Calculated properties

According to r²SCAN+rVV10, the (0001) Ag3K2RbP2 surface [R-3m] (remark: may be polar) has a surface energy of 0.56 J/m². According to r²SCAN+rVV10, the (100) ZnCu2SiSe3S surface [P1] has a surface energy of 0.62 J/m². At the r2SCAN meta-GGA level, the (11-20) surface of Ti5GaSb3 [P63/mcm] shows a surface energy of 1.42 J/m². At the r2SCAN meta-GGA level, the (011) Fe13Ge2 surface [P-1] shows a surface energy of 2.09 J/m². At the r2SCAN meta-GGA level, the (10-17) surface of Hf2Nb2C3 [R-3m] shows a surface energy of 2.07 J/m². At the r²SCAN+rVV10 level, the (10-3) TiSe3 surface [P21/m] shows a surface energy of 0.25 J/m². According to r²SCAN+rVV10, the (110) surface of Ga2Se2S [Imm2] has a surface energy of 0.54 J/m². According to r2SCAN meta-GGA, the (012) CuLaBaTe3 surface [Pnma] (remark: perhaps lowered by a distortion) has a surface energy of 0.43 J/m². At the r2SCAN meta-GGA level, the (001) In5IrMg surface [P4/mmm] shows a surface energy of 0.62 J/m². According to r2SCAN meta-GGA, the (310) surface of Pd6Si [Cmcm] has a surface energy of 1.53 J/m². At the DFT (PBEsol) level, the (10-1) BiAu3Sr2 surface [P21/m] shows a surface energy of 0.57 J/m². At the r2SCAN meta-GGA level, the (11-23) BiYO3 surface [R3c] (remark: perhaps lowered by a distortion) shows a surface energy of 0.94 J/m².